beta-silicon nitride, Zr$_{Si}$ center, net spin moment: 0 μB for charge 0, 1 μB for charge -1 | hybrid DFT (HSE06) | E(0/−1) - E$_{VBM}$: 4.47 eV | E$_{CBM}$ - E(0/−1): 1.30 eV
clean Si0.75Ge0.25(001)-2×1, band of the antisymmetric Si-Cl stretch of Cl bonded to Si (one mode per cell) at the reacting site after the step SiH2Cl2(g) → SiHCl2* + H* (at the two atoms of one dimer (bare Si and bare Si)), A$_{cell}$ = 2.4 nm² | DFT (PBEsol) (remark: the product may have lower forms) | ω$_{harm}$: 554 cm⁻¹
AlMe3 adsorbed on TiN(111), with a full layer of NH in the places of the next N, coverage 1.08 × 10¹⁴ cm⁻², molecular state | r2SCAN+rVV10 (remark: not checked against measurements; an idealized termination) | binding energy relative to ½ Al2Me6(g) (negative = more stable than the free dimer): -0.44 eV
gaseous SiF2BrI, name: bromodifluoroiodosilane | binary-encounter-Bethe (BEB) theory on Hartree-Fock orbitals with an ωB97M-V threshold (remark: not checked against measurements) | total electron impact ionisation cross-section at 100 eV: 11.7 Å² | total electron impact ionisation cross-section at 200 eV: 9.24 Å² | total electron impact ionisation cross-section at 500 eV: 5.46 Å² | total electron impact ionisation cross-section at 1000 eV: 3.32 Å²
Dy2O3 (Ia-3), S on O's site | DFT (r2SCAN) | minimum S–Dy interatomic distance in charge state -1: 2.49 Å | S off-site displacement, q = -1: 0.40 Å
bare Cu(100) substrate, ordered monolayer of the carboxylic acid C3H6O2 (R-COOH → RCOO* + ½ H2, R = ethyl), 1-molecule cell, 3.94 molecules/nm² | optB88-vdW on rev-vdW-DF2 geometries (remark: not checked against measurements) | SAM formation energy per molecule vs the unfunctionalized surface and gas-phase precursor (negative if exothermic): -1.21 eV
molybdenum (Im-3m, No. 229), P bound to a monovacancy, vacancies in thermal equilibrium, PH$_3$ and H$_2$ partial pressures of 1 bar each, neglecting compound formation | PBEsol on rescaled r2SCAN geometries (remark: not checked against measurements; beyond the dilute limit, so only a formal value) | log10 of the equilibrium concentration of dissolved P in atoms per host atom at 100 °C: 8.0 | log10 of the equilibrium concentration of dissolved P in atoms per host atom at 400 °C: 5.1 | log10 of the equilibrium concentration of dissolved P in atoms per host atom at 800 °C: 4.0
amorphous phase of In-Ga-Zn-O with 1:2:1 cation stoichiometry, Ga atom (bonded to 4 O; 3.46 Å from the defect) at interstitial H (charge -1; as H on metal; nearest metals Zn at 1.7 Å, Ga at 1.9 Å, Zn at 2.6 Å, Ga at 2.9 Å and In at 3.0 Å) | DFT (r2SCAN) (remark: not checked against measurements; a learned potential made the glass; usually not the lowest form at this charge; includes a lasting rearrangement of the glass; without the cell's charged background, about 0.2 eV higher per unit of positive charge; with the core hole its sign may differ) | Ga 1s XPS binding energy shift (initial-state approximation) referenced to the mean of all Ga sites in the defect-free film: -0.07 eV | initial-state contribution to the Ga 1s binding energy shift, referenced to the same atom with no defect present: -0.02 eV
indium(III) phosphide (F-43m, No. 216), C substituting for P at an intrinsic stacking fault (ISF) on (111), net charge -1 e | PBEsol on rescaled r2SCAN geometries (VASP) (remark: not checked against measurements; uncertain by about 0.005 eV from the potential step across the fault) | dopant segregation energy at the site closest to the fault plane, taken from the side of the polar fault with the lower dopant energy, negative values meaning segregation is favored: 0.035 eV | dopant segregation energy at the most favorable site near the fault, taken from the side of the polar fault with the lower dopant energy, negative values meaning segregation is favored: 0.011 eV
aqueous conversion of [Zr(NCS)(OH)3(H2O)2] (distorted octahedral, singlet, ligand bound by 1 N) to [Zr(NCS)(OH)3(H2O)3] (capped octahedral, singlet, ligand bound by 1 N), balanced by liquid water; ligand, in any protonation state: thiocyanate | r2SCAN-D4/SMD//B3LYP-D4 with no outer waters (remark: not checked against measurements) | ΔG° at 25 °C: 30.1 kJ/mol
Si0.5Ge0.5(100), with OH on each dimer's Si and H on its Ge, on alternate sides of the row, etch step (*Ge)2(*GeH)Si(OH) + HCl(g) → (*Ge)2(*GeH)SiCl + H2O(g) (HCl replacing OH), at the Si that starts bonded to O at 1.66, Ge at 2.39, Ge at 2.39 and Ge at 2.46 Å, whose 1.66 Å bond breaks, 1.22 nm² cell | HSE06-D3(BJ)//r2SCAN+rVV10 with a CCSD(T) cluster correction (remark: r2SCAN+rVV10 missed its lab check on barriers; one random arrangement of the alloy) | E$_{act}$ (adsorbed reactants → TS): 0.92 eV | transition state energy E$_{TS}$ referenced to the free reactants: 0.53 eV | reverse activation energy relative to the adsorbed products: 1.12 eV
reaction [In(H$_2$O)$_6$]³⁺ + C$_3$H$_6$NO$_2$⁻ ⇌ [In(C$_3$H$_6$NO$_2$)(H$_2$O)$_4$]²⁺ + 2 H$_2$O in aqueous solution, ligand, in any protonation state: L-alaninate | r2SCAN-D4/SMD//B3LYP-D4 with 12 explicit outer waters (remark: the same calculation in ωB97M-V/SMD missed its lab check; the method's mean absolute error on like measurements is 1.9 log units) | common logarithm of the equilibrium binding constant at 25 °C: 7.8